According to revTPSS, Hf2TiTe6 in C2/m has a near-Fermi-level density of states (DOS, window half-width ≈ 0.2 eV) of 0.329 states/eV per atom.
According to vdW-DF2, PtRhAl2 in I4/mmm has a near-Fermi-level density of states (DOS, window half-width ≈ 0.2 eV) of 0.328 states/eV per atom and a ⟨v_F⟩ of 7.400 10⁵ m/s.
At the HSE12s level, LaPdZn2Al in Imm2 shows a near-Fermi-level density of states (DOS, window half-width ≈ 0.2 eV) of 0.624 states/eV per atom.
At the HISS+SOC level, Ba2SrIn in P4/mmm shows a near-Fermi-level density of states (DOS, window half-width ≈ 0.2 eV) of 0.598 states/eV per atom and a ⟨v_F⟩ of 3.796 10⁵ m/s.
According to MS-B86bl, YZnGa in P63mc (at a pressure of 8 GPa) has a near-Fermi-level density of states (DOS, window half-width ≈ 0.2 eV) of 0.157 states/eV per atom.
According to WC, TiNb in I4/mmm has a near-Fermi-level density of states (DOS, window half-width ≈ 0.2 eV) of 1.833 states/eV per atom.
According to HSE12s+SOC, SrCuNiP2 in I-4m2 has a near-Fermi-level density of states (DOS, window half-width ≈ 0.2 eV) of 0.222 states/eV per atom.
At the AM05+SOC level, MoNiCuAl in F-43m shows a near-Fermi-level density of states (DOS, window half-width ≈ 0.2 eV) of 1.258 states/eV per atom, a highest spin magnetic moment among all atomic sites of 0.392 Bohr magnetons and a magnitude of the largest atomic orbital magnetic moment of 0.013 Bohr magnetons.
At the TM level, La2MgCd in P4/mmm shows a near-Fermi-level density of states (DOS, window half-width ≈ 0.2 eV) of 1.104 states/eV per atom and a ⟨v_F⟩ of 2.871 10⁵ m/s.
At the DFT-PBEsol level, Y2ZrP3 in I4/mmm (+0.5% biaxial strain in the (001) plane) shows a near-Fermi-level density of states (DOS, window half-width ≈ 0.2 eV) of 0.261 states/eV per atom, an energy relative to the unstrained structure of 0.879 meV per atom and a mean in-plane stress (negative in compression) of 1.403 GPa.
According to r²SCAN-L, MoRuCu in I4mm has a near-Fermi-level density of states (DOS, window half-width ≈ 0.2 eV) of 0.973 states/eV per atom and a ⟨v_F⟩ of 2.419 10⁵ m/s.
At the r²SCAN+rVV10+SOC level, SnTe2 in P63/mmc shows a near-Fermi-level density of states (DOS, window half-width ≈ 0.2 eV) of 0.500 states/eV per atom.
According to DFT-r2SCAN, SrMgAg2Si2 in P-3m1 has a near-Fermi-level density of states (DOS, window half-width ≈ 0.2 eV) of 0.395 states/eV per atom, a ħω_p (directional average) of 4.719 eV, a ħω_p,ab of 5.022 eV, an unscreened plasma frequency along c of 4.044 eV, an orientationally averaged ρλ figure of merit of 15.60 10⁻¹⁶ Ω m² and a ρ_0λ within the basal plane of 14.20 10⁻¹⁶ Ω m².
At the DFT-PBEsol level, RuPt3Ni2 in P3m1 (on the lattice of RuCo3Ni2) shows a near-Fermi-level density of states (DOS, window half-width ≈ 0.2 eV) of 1.298 states/eV per atom, a spin polarisation near the Fermi level of -29.17 % and a highest spin magnetic moment among all atomic sites of 0.520 Bohr magnetons.
According to DFT-HSE06, CaCo2Si2 in I4/mmm (+1.2% (001) biaxial strain) has a near-Fermi-level density of states (DOS, window half-width ≈ 0.2 eV) of 0.223 states/eV per atom, an energy relative to the unstrained structure of 3.764 meV per atom and a mean in-plane stress (negative in compression) of 3.351 GPa.
At the DFT-HSE06 level, Ta4WMoPt2 in Amm2 shows a near-Fermi-level density of states (DOS, window half-width ≈ 0.2 eV) of 0.492 states/eV per atom.